Calculated properties

With ωB97M-V//ωB97X-D3(BJ), we obtain for the gas-phase dissociation CrO2(NEtMe)2⁻ → CrO2(NEtMe)⁻ + NEtMe (remark: not checked against measurements; the double hybrid and the other functionals disagree) a reaction energy for dissociation at 0 K of 2.16 eV.
Calculations on O-site N near the a-Al2O3/a-InGaZn4O7 interface (2.3 Å into the amorphous Al2O3 from interface 1, at a site bonded to 4 Al) with HSE06 hybrid DFT (remark: one site in one model; includes a wider rearrangement of the stack; not converged with the cell's size; this method missed its lab check) yield an effective U for charge state +4 of 1.43 eV.
With PBEsol on HSE06 geometries, we obtain for Cl_O in bixbyite yttrium oxide (charge -1, spin 1, about C1 symmetry, nucleus: Y with 6 O at 2.23 to 2.37 Å, 3.53 Å from the atom with the most spin, mean of 2 alike) a net unpaired spin inside the atomic Voronoi polyhedron of 0.135 electrons.
Calculations on cubic rocksalt (B1) Al0.75Sc0.25N with zinc and hafnium substituting 2.08% and 2.08% of the cations, respectively (stress-free, one quasi-random Al34Sc12HfZnN48 cell) with DFT-LDA (remark: the same calculation in r2SCAN+rVV10 missed its lab check) yield a relative energy with respect to the wurtzite phase of 59.9 meV per formula unit.
With DFT (PBEsol), we obtain for the band of the Al-O stretch of OH bonded to Al (one mode per cell) at the reacting site after the step Al-O-H* + HfCl4 → Al-O-HfCl3* + HCl (earlier: AlMe3 monomer binds at O-H and loses Me as CH4, then H2O replaces the grafted group's Me with OH, releasing CH4 (twice)) on α-cristobalite SiO2(101) with 4.9 single silanols per nm² (1.6 nm² cell) (remark: such values missed their lab check in r2SCAN+rVV10; the product may have lower forms; less sure, as it couples to atoms that were held) a vibrational frequency in the harmonic approximation of 798 cm⁻¹.
Calculations on SiH3CH3 on the CH3-modified CoSi2(111) slab (silicon termination, initial CH3 surface density 5.4 per nm²) (1.12 nm² cell) with r2SCAN+rVV10//rev-vdW-DF2 (remark: the same calculation in rev-vdW-DF2 missed its lab check on clean surfaces; the surface itself rearranges) yield an energy of adsorption (negative = exothermic) of -0.30 eV and a ΔE_ads relative to the clean surface (positive = weaker adsorption) of -0.03 eV.
With binary-encounter-Bethe (BEB) theory on G0W0 levels//ωB97X-D3(BJ), we obtain for gaseous ZnEtCl (name: chloro(ethyl)zinc) (remark: not checked against measurements) an ionization rate constant Kiz for Maxwellian electrons at Te = 2 eV of 2.5e-16 m³/s, an ionization rate constant Kiz for Maxwellian electrons at Te = 3 eV of 2.3e-15 m³/s, an ionization rate constant Kiz for Maxwellian electrons at Te = 5 eV of 1.6e-14 m³/s and an ionization rate constant Kiz for Maxwellian electrons at Te = 10 eV of 8.4e-14 m³/s.
With G0W0@ωB97X-D3(BJ)//ωB97X-D3(BJ), we obtain for gaseous BF2(OH) (name: difluoro(hydroxy)borane) a binding energy of occupied level 1, counted from the highest, with levels of like energy grouped of 14.0 eV, a binding energy of occupied level 2, counted from the highest, with levels of like energy grouped of 14.8 eV, a binding energy of occupied level 3, counted from the highest, with levels of like energy grouped of 15.9 eV, a binding energy of occupied level 4, counted from the highest, with levels of like energy grouped of 16.2 eV, a binding energy of occupied level 5, counted from the highest, with levels of like energy grouped of 16.9 eV and a binding energy of occupied level 6, counted from the highest, with levels of like energy grouped of 17.9 eV.
Calculations on a Cl atom (in Cl5Si2; bonded to Si, and to Hf of the surface) of the adsorbed product of the step O-H* + Si2Cl6 → O-Si(SiCl3)Cl2* + HCl (SiCl3 = trichlorosilyl) on monoclinic HfO2(001) hydroxylated to 7.6 bridged OH groups/nm² (coverage 0.95 per nm²) with r2SCAN+rVV10 (remark: the product may have lower forms) yield a Cl–Si bond length of 2.15 angstrom, a Cl–Hf(surf) bond length of 2.92 angstrom and a z coordinate relative to the highest non-hydrogen atom of the slab without adsorbate of 1.5 angstrom.
Calculations on the reaction MoO2Cl2* + B* → MoO2Cl* + BCl* on Mo(110) precovered with 23.2 B per nm² (1.12 nm² cell) with rev-vdW-DF2 (remark: this method missed its lab check on clean surfaces' barriers; the barrier may be far too high, as the path may not begin at the reactant's lowest pose) yield a reaction barrier referenced to the separately adsorbed reactants of 1.13 eV and a transition-state destabilization relative to the clean surface, both energies referenced to the gas (positive = less stable) of 2.46 eV.
With RPBE at r2SCAN's lattice, we obtain for Si_Al-C_N in wurtzite aluminum nitride (charge +1, Cs symmetry, atom: the defect's C, with 1 Si and 3 Al as neighbours) a highest single-atom vibrational wavenumber with all other atoms frozen of 783 cm⁻¹.
Calculations on Ta on Si's site in 4H-SiC [P63mc] (4H polytype, charge -1, spin 1, on the quasi-cubic site of Si, about C3v symmetry, nucleus: Si with 4 C at 1.86 to 1.91 Å, 3.31 Å from the atom with the most spin, mean of 3 alike) with PBEsol on HSE06 geometries (remark: the isotropic part lacks core polarization) yield a Si-29 contact hyperfine constant of -19.5 MHz and a ²⁹Si dipolar hyperfine coupling T (A∥ = a_iso + 2T) of -0.59 MHz.